First-principles data

Calculations on the palladium(111) surface (9.0 Å film) with GGA-PBE yield a density of states N(E) averaged over approximately EF ± 0.2 eV of 2.183 states/eV per atom.